Simulation summary

Crystal, System, Functional, Remark, Result
bilayer of H-WSeTe (Se-W-Te from the bottom) midway between AbA BcB and AbA CaC stacking, "sites labeled bottom to top, uppercase for anions and lowercase for cations", optB86b-vdW, not checked against measurements, electrostatic potential step (vacuum above minus below) 1258.7 mV
the reaction Ti(CH3)2* + H* → Ti(CH3)* + CH4* on Si/Ti-terminated Ti5Si3(0001), -, harmonic transition-state theory on optB88-vdW//rev-vdW-DF2, "the same calculation in rev-vdW-DF2 missed its lab check on barriers; the program warned about an electronic state; only an estimate, as no saddle converged", "log10 of the forward rate constant in s⁻¹ (200 °C, per site at unit coverages) -6.8; log10 of the forward rate constant in s⁻¹ (300 °C, per site at unit coverages) -3.2; log10 of the forward rate constant in s⁻¹ (400 °C, per site at unit coverages) -0.7; log10 of the backward rate constant in s⁻¹ (300 °C, per site at unit coverages) 7.3"